formula & space group & theory & result \\
\hline
ReF6 & Pnma & r2SCAN+rVV10 & field gradient Vzz (Re) -30.9 ×10²¹ V/m²; field gradient's asymmetry (Re) 0.81; quadrupole coupling size (Re) 1450 MHz; highest NQR line (Re) 396 MHz \\
Pd4CoTi5 & Pmm2 & r²SCAN & field gradient Vzz (Co) -1.28 ×10²¹ V/m²; field gradient's asymmetry (Co) 0.48; quadrupole coupling size (Co) 12.9 MHz; highest NQR line (Co) 2.71 MHz \\
MgCdSe2 & I-42d & r2SCAN+rVV10 & field gradient Vzz (Mg) -0.117 ×10²¹ V/m²; field gradient's asymmetry (Mg) 0.00; quadrupole coupling size (Mg) 0.565 MHz; highest NQR line (Mg) 0.169 MHz; field gradient Vzz (Cd) 0.54 ×10²¹ V/m²; field gradient's asymmetry (Cd) 0.00 \\
Li3MnCl6 & P21/c & r2SCAN+U & field gradient Vzz (Mn) -1.59 ×10²¹ V/m²; field gradient's asymmetry (Mn) 0.05; quadrupole coupling size (Mn) 12.7 MHz; highest NQR line (Mn) 3.81 MHz \\
La4Ge2C & Cmce & r²SCAN & field gradient Vzz (Ge) -3.86 ×10²¹ V/m²; field gradient's asymmetry (Ge) 0.42; quadrupole coupling size (Ge) 18.3 MHz; highest NQR line (Ge) 3.00 MHz; field gradient Vzz (C) 0.70 ×10²¹ V/m²; field gradient's asymmetry (C) 0.32 \\
MnYGe3 & P63/mmc & r²SCAN & field gradient Vzz (Y) 0.69 ×10²¹ V/m²; field gradient's asymmetry (Y) 0.00; field gradient Vzz (Mn) -2.70 ×10²¹ V/m²; field gradient's asymmetry (Mn) 0.00; quadrupole coupling size (Mn) 21.5 MHz; highest NQR line (Mn) 6.46 MHz \\
ordered VW0.8Mo0.2 & P4/mmm & r²SCAN & field gradient Vzz (Mo) -1.20 ×10²¹ V/m²; field gradient's asymmetry (Mo) 0.00; quadrupole coupling size (Mo) 0.636 MHz; highest NQR line (Mo) 0.191 MHz \\
GaInZn2Rh4 & P4/mmm & r²SCAN & field gradient Vzz (Ga) 0.03 ×10²¹ V/m² \\
SrBiOsO6 & P-31c & r²SCAN & field gradient Vzz (Sr) -1.10 ×10²¹ V/m²; field gradient's asymmetry (Sr) 0.00; quadrupole coupling size (Sr) 8.15 MHz; highest NQR line (Sr) 1.36 MHz; field gradient Vzz (Bi) 17.6 ×10²¹ V/m²; field gradient's asymmetry (Bi) 0.00 \\
U4LuO4S5 & I4/mmm & r²SCAN & field gradient Vzz (Lu) -16.0 ×10²¹ V/m²; field gradient's asymmetry (Lu) 0.00; quadrupole coupling size (Lu) 1351 MHz; highest NQR line (Lu) 290 MHz; field gradient Vzz (O) 0.74 ×10²¹ V/m²; field gradient's asymmetry (O) 0.34 \\
Sr3As2O8 & R-3m & r²SCAN & field gradient Vzz (As) -1.54 ×10²¹ V/m²; field gradient's asymmetry (As) 0.00; quadrupole coupling size (As) 11.6 MHz; highest NQR line (As) 5.78 MHz \\
C14 Laves phase Mg2Ba & - & r²SCAN & field gradient Vzz (Ba) 1.60 ×10²¹ V/m²; field gradient's asymmetry (Ba) 0.00; quadrupole coupling size (Ba) 9.10 MHz; highest NQR line (Ba) 4.55 MHz \\
Sr6Bi2ON & Fm-3m & r2SCAN+rVV10 & field gradient Vzz (Sr) -13.8 ×10²¹ V/m²; field gradient's asymmetry (Sr) 0.00; quadrupole coupling size (Sr) 102 MHz; highest NQR line (Sr) 16.9 MHz; field gradient Vzz (Bi) 0.00 ×10²¹ V/m²; field gradient Vzz (O) 0.00 ×10²¹ V/m² \\
W3Se2S4 & P-6m2 & r2SCAN+rVV10 & field gradient Vzz (Se) -6.95 ×10²¹ V/m²; field gradient's asymmetry (Se) 0.00 \\
RbFrI2 & R-3m & r2SCAN+rVV10 & field gradient Vzz (I) 0.055 ×10²¹ V/m²; field gradient's asymmetry (I) 0.00; quadrupole coupling size (I) 0.921 MHz; highest NQR line (I) 0.276 MHz \\
LaMn4Ge6 & Cm & r²SCAN & field gradient Vzz (La) 4.72 ×10²¹ V/m²; field gradient's asymmetry (La) 0.08; quadrupole coupling size (La) 23.5 MHz; highest NQR line (La) 5.03 MHz \\